First-principles data

Task: estimate the PBEsol on rescaled r²SCAN geometries result for a S interstitial in WSi2 (No. 139) (1 bar S2 atmosphere, in the absence of compound formation) (remark: not checked against measurements).
Answer: log₁₀ ceq (dissolved S atoms per host atom, T = 100 °C) -83.5, log₁₀ ceq (dissolved S atoms per host atom, T = 400 °C) -48.6 and log₁₀ ceq (dissolved S atoms per host atom, T = 800 °C) -32.4

Q: What does RPBE//rev-vdW-DF2 give for CH3NC(CH2)NCH3* → CH3NCNCH3* + CH2* on Cl-precovered, Si-terminated CoSi2(111) (5.4 Cl/nm²) (slab cell with a surface area of 1.12 nm²) (remark: the surface itself rearranges; the layer rearranges into a lower form than its reference; the layer has a lower arrangement that the search missed; counts from the reactant's rearranged layer; the barrier may be too low, as DFT didn't follow the whole path)?
A: The energy barrier for the surface reaction from the adsorbed initial state is 1.01 eV and the reverse barrier referenced to the products adsorbed separately is 1.32 eV.

Q: What does r²SCAN give for C(i) migration in Ag (No. 225) (C in 4-fold Ag coordination at the rate-determining saddle point for three-dimensional diffusion) (remark: rough, from a coarse k-mesh)?
A: The Ω_rel is 9.2 Å³.

Q: What does optB86b-vdW on r²SCAN geometries give for an Al atom occupying a Si lattice site in NbSi2 (No. 180) (remark: not checked against measurements)?
A: The heat of solution of aluminum (references: bulk Al and bulk Si) is 0.21 eV.

Q: What does r²SCAN+rVV10 give for zb-ZnO:Na,Al with Na on 4.17% and Al on 4.17% of cation sites (fully relaxed, single Zn44Na2Al2O48 SQS)?
A: The mean net Bader charge of Zn is 1.28 e, the mean net Bader charge of Al is 2.56 e, the mean net Bader charge of Na is 0.85 e and the mean net Bader charge of O is -1.31 e.

Task: estimate the HSE06 ΔSCF on r²SCAN+rVV10 geometries result for a surface Hf atom (bonded to 4 O and 2 F, and to O of the adsorbate; 1.0 Å below the adsorbate-free surface's top heavy atom; one of 2 alike) beside reacted Si(OEt)4 (split into C6H15O3Si (on Hf and O) and C2H5O (on Hf)) on fluorinated monoclinic HfO2(001), with 7.6 bridging F per nm² (coverage 0.95 per nm²) (remark: its lab check passed, but had no case like this; one of several forms of this termination; the surface is metastable, as it has a lower form; other products may be lower; less sure for a transition metal in a compound).
Answer: Hf 4f7/2 core-level shift with respect to the substrate line 0.23 eV

Q: What does PBEsol on HSE06 geometries give for a pair made of a S atom occupying an O lattice site and a B atom occupying a Si lattice site in alpha-quartz SiO2 (No. 154) (charge 0, spin 1/2, about C1 symmetry, nucleus: B with 3 O at 1.37 Å, part of the defect, 2.52 Å from the atom with the most spin)?
A: The isotropic ¹¹B hyperfine coupling constant is -1.17 MHz, the ¹¹B anisotropic hyperfine constant b (A∥ = a + 2b) is 0.71 MHz, the ¹¹B quadrupolar coupling constant CQ is 2.93 MHz and the local spin population from Voronoi analysis is -0.003 electrons.

Task: estimate the r²SCAN+rVV10 result for an O vacancy near the interface of SiO2 on the polar faces of 4H-SiC (3.5 Å into the amorphous SiO2 from interface 1, the Si face, (0001), of 4H-SiC against SiO2, total charge 0, reaction: Si-Si + NH3 → Si-NH2 + H-Si) (remark: one path at one site in one model; the bonds that change differ from those named; not checked against measurements).
Answer: total-energy change from initial to final state -0.40 eV

Task: estimate the RPBE on r²SCAN geometries result for the recoil ejection of H from the surface of Si0.5Ge0.5(100)-(2×1), with one H on each dimer atom, then modified (added HCl: 4.9 per nm²) (kick along the outward normal to the H atom, which has 1 H-Ge bond to the surface and lies 1.98 Å below the highest atom, 1.22 nm² cell at 0 K) (remark: not checked against measurements).
Answer: rigid dissociation energy for loss of neutral H (no atoms relaxed) 3.00 eV

Q: What does r²SCAN+rVV10 give for interstitial F at the coincidence interface of B20 CoSi(001) with two sheets of graphene (most stable interstitial site, one solute atom per 0.77 nm², matched at 4:15 surface cells, rotated by 15°, graphene strained by 0.8% and -3%) (remark: not checked against measurements; an idealized interface, with no sites tried inside the graphene; r2SCAN probably overstates its magnetism; may not be fully relaxed; the host has moments that may be an artifact; the interface was relaxed in a higher electronic state)?
A: The E_segr vs interstitial solute in bulk CoSi (<0 = bound) is -5.83 eV.

Task: estimate the optB88-vdW//rev-vdW-DF2 result for Rh(Me-amd)(CO)2* → Rh(CH3NC(CH3)NCH2)(CO)2* + H* over Rh(111) at 23.5 preadsorbed B per nm² (1.57 nm² cell, Me-amd: N,N'-dimethylacetamidinate) (remark: the same calculation in rev-vdW-DF2 missed its lab check on clean surfaces' barriers; the layer has a lower arrangement that the search missed; the surface itself rearranges; the search may have missed a lower arrangement of the layer; it binds differently on the clean surface; the clean surface's cell may differ in width).
Answer: transition-state destabilisation relative to the clean surface, both energies referenced to the gas (positive = less stable) 0.55 eV

Task: estimate the DD-PBE0 on HSE06 geometries result for P on Si's site next to Ti on Si's site in 4H-SiC (P63mc) (4H polytype, charge 0, spin 1/2, on the quasi-cubic site of Si and the quasi-cubic site of Si, about C1 symmetry, nucleus: Si with 4 C at 1.87 to 1.90 Å, 3.03 Å from the atom with the most spin).
Answer: local spin population from Voronoi analysis 0.013 electrons

Task: estimate the ωB97X-D3(BJ) result for the gas-phase protolysis ZrCl4 + PH3 → Zr(PH2)Cl3 + HCl.
Answer: entropy of activation at 298 K with respect to the free reactants (singlet channel, 1 bar standard state) -127.7 J/(mol K) and zero-point vibrational energy contribution to the enthalpy of activation from separated reactants along the singlet path -4.0 kJ mol⁻¹

Task: estimate the r²SCAN+rVV10 result for the band of the C-O stretch of CO bonded to Al (mixed with the C-O stretch of CO bonded to Mo; one mode per cell) at the reacting site after the step Mo(CO)6 → Mo(CO)5* + CO* on Al(111) (clean) (1.1 nm² per periodic cell) (remark: such values missed their lab check in r2SCAN+rVV10; the product may have lower forms).
Answer: vibrational frequency in the harmonic approximation 2050 cm^-1

Task: estimate the HSE06 ΔSCF on r²SCAN+rVV10 geometries result for a Ga atom (in C2H5Ga; bonded to C, and to 3 N of the surface) of reacted GaEt3 (split into C2H5Ga (on N) and 2 × C2H5 (on Si)) on bare β-Si3N4 (0001) surface (adsorption density 0.67 nm⁻²) (remark: not checked against measurements; the surface is metastable, as it has a lower form; other products may be lower).
Answer: Ga 2p3/2 BE shift relative to Ga with 3 C neighbors in free GaEt3 molecules 0.22 eV

Task: estimate the r²SCAN result for an O atom (bonded to 3 Ga; 3.26 Å from the defect) at interstitial H (charge -1; as a hydroxyl; nearest metals Ga at 2.4 Å, Ga at 2.6 Å, Ga at 2.8 Å, Ga at 2.9 Å and Ga at 3.1 Å) in a-GaZnO (Ga:Zn = 2:1) (remark: such values missed their lab check; a learned potential made the glass; metals trap two of the electrons).
Answer: oxygen-17 quadrupolar coupling C_Q 5.03 MHz and electric field gradient asymmetry parameter 0.69